First-principles data

Co₁₂[BO(OH)₂](OH)₂₃ [No. 1] | r2SCAN+U+rVV10 | theoretical density 3.04 g/cm3 | E_compound − E_competing phases 44 meV atom⁻¹
cadmium zinc beryllium sulfide (Cd₄ZnBe₃S₈) [No. 7] | r2SCAN+rVV10 | theoretical density 4.22 g/cm3 | E_compound − E_competing phases 23 meV atom⁻¹ | cohesive energy of the solid 3.66 eV per atom
L12 Ni₃Ge | r2SCAN meta-GGA | theoretical density 9.37 g/cm3 | E_compound − E_competing phases -37 meV atom⁻¹ | cohesive energy of the solid 4.70 eV per atom | DOS(EF) 0.53 per eV per atom
strontium bismuth indium sulfide (Sr₂BiInS₅) [No. 36] | r2SCAN+rVV10 | theoretical density 4.88 g/cm3 | E_compound − E_competing phases -1 meV atom⁻¹ | cohesive energy of the solid 4.19 eV per atom
nickel lead arsenide (Ni₆Pb₃As₅) [No. 164] | r2SCAN meta-GGA | theoretical density 9.01 g/cm3 | E_compound − E_competing phases 66 meV atom⁻¹ | cohesive energy of the solid 3.80 eV per atom | DOS(EF) 0.38 per eV per atom
double perovskite La₂MgZrO₆ | r2SCAN meta-GGA | theoretical density 6.14 g/cm3 | E_compound − E_competing phases 5 meV atom⁻¹ | cohesive energy of the solid 6.83 eV per atom
erbium gold antimonide (Er₃Au₃Sb₄) [No. 220] | r2SCAN meta-GGA | theoretical density 11.05 g/cm3 | E_compound − E_competing phases -43 meV atom⁻¹
aluminum titanium nitride (AlTi₃₆N₄₀) [No. 81] | r2SCAN meta-GGA | theoretical density 5.12 g/cm3 | E_compound − E_competing phases 9 meV atom⁻¹ | cohesive energy of the solid 6.61 eV per atom | DOS(EF) 0.33 per eV per atom
titanium vanadium molybdenum oxide (TiV₂MoO₁₀) [No. 7] | r2SCAN+rVV10 | theoretical density 3.20 g/cm3 | E_compound − E_competing phases 21 meV atom⁻¹ | cohesive energy of the solid 6.08 eV per atom
intermetallic Pt₂Al₃ [No. 164] | r2SCAN meta-GGA | theoretical density 9.84 g/cm3 | E_compound − E_competing phases -58 meV atom⁻¹ | cohesive energy of the solid 5.51 eV per atom | DOS(EF) 0.17 per eV per atom [experiment: Pt2Al3 (phase not stated): density = 9.862 g/cm³ (phase stable below 1794 K, X-ray)]
lithium cobalt ruthenium antimonide (Li₂CoRuSb₂) [No. 115] | DFT (PBEsol) | theoretical density 6.66 g/cm3 | E_compound − E_competing phases 59 meV atom⁻¹ | DOS(EF) 0.28 per eV per atom
Ti₃WO₆(PO₄)₂ [No. 1] | r2SCAN meta-GGA | theoretical density 4.60 g/cm3 | E_compound − E_competing phases 47 meV atom⁻¹ | cohesive energy of the solid 6.19 eV per atom
sodium barium telluride (Na₂BaTe₂) [No. 164] | r2SCAN meta-GGA | theoretical density 3.95 g/cm3 | E_compound − E_competing phases 4 meV atom⁻¹ | cohesive energy of the solid 3.27 eV per atom
indium aluminum iodide (InAlI₃) [No. 14] | r2SCAN meta-GGA | theoretical density 4.17 g/cm3 | E_compound − E_competing phases 27 meV atom⁻¹ | cohesive energy of the solid 2.59 eV per atom
MoSi₆₂As [No. 160] | r2SCAN meta-GGA | theoretical density 2.45 g/cm3 | E_compound − E_competing phases 68 meV atom⁻¹ | cohesive energy of the solid 4.61 eV per atom
sodium rhenium nitride (NaReN₂) [No. 160] | r2SCAN meta-GGA | theoretical density 9.39 g/cm3 | E_compound − E_competing phases 11 meV atom⁻¹ | cohesive energy of the solid 5.00 eV per atom
HfTi₈Si₁₅O₄₈ [No. 1] | r2SCANh | theoretical density 3.43 g/cm3 | E_compound − E_competing phases 53 meV atom⁻¹
rhombohedral perovskite HgTiO₃ [No. 167] | r2SCAN+U | theoretical density 8.60 g/cm3 | E_compound − E_competing phases 76 meV atom⁻¹
κ-Ga2O3 [Pna21] | r2SCAN meta-GGA | theoretical density 6.13 g/cm3 | E_compound − E_competing phases 16 meV atom⁻¹ | cohesive energy of the solid 4.91 eV per atom [experiment: Ga2O3 (α (corundum type), R-3c): density = 6.4762 g/cm³ (297 K, X-ray density); Ga2O3 (β, monoclinic, C2/m): cohesive energy = 4.9031 eV per atom (0 K)]
La₅Zn₃P₃O₅Br₂ [No. 166] | r2SCAN+rVV10 | theoretical density 5.58 g/cm3 | E_compound − E_competing phases 47 meV atom⁻¹ | cohesive energy of the solid 5.47 eV per atom
neodymium samarium protactinium oxide (Nd₂SmPa₃O₁₂) [No. 70] | r2SCAN meta-GGA | theoretical density 9.02 g/cm3 | E_compound − E_competing phases 20 meV atom⁻¹
MgGa₂Si(BO₃)₄ [No. 148] | r2SCAN meta-GGA | theoretical density 4.17 g/cm3 | E_compound − E_competing phases 86 meV atom⁻¹ | cohesive energy of the solid 6.02 eV per atom
ordered In₂Se₂.₅S₀.₅ [No. 119] | r2SCAN meta-GGA | theoretical density 5.38 g/cm3 | E_compound − E_competing phases 16 meV atom⁻¹ | cohesive energy of the solid 3.21 eV per atom
Sn2Nb2O7 [I-42d] | r2SCAN meta-GGA | theoretical density 5.90 g/cm3 | E_compound − E_competing phases 137 meV atom⁻¹ | cohesive energy of the solid 5.80 eV per atom